Computed values

1. Hg4ZnSe5 (R3m), (11-20) surface, 4.3 Å film: GGA-PBEsol mean distance to the nearest neighbour 2.516 Å, distance between the film's outermost nuclei 2.683 Å, shortest distance between two atoms 2.367 Å
2. GaAl2N3 (P-3m1), (11-20) surface, 4.4 Å film: r²SCAN mean distance to the nearest neighbour 1.987 Å, distance between the film's outermost nuclei 2.943 Å, shortest distance between two atoms 1.951 Å
3. ScInN2 (P4/mmm), (110) surface, 9.1 Å film: GGA-PBEsol mean distance to the nearest neighbour 2.212 Å, distance between the film's outermost nuclei 6.934 Å, shortest distance between two atoms 2.140 Å
4. LuHf2Zr (P-6m2), (11-20) surface, 4.8 Å film: GGA-PBEsol mean distance to the nearest neighbour 2.987 Å, distance between the film's outermost nuclei 3.416 Å, shortest distance between two atoms 2.894 Å